Computed values

When LiInCu4 in F-43m is calculated with GGA-PBEsol, the ΔEf is -0.09 eV/atom.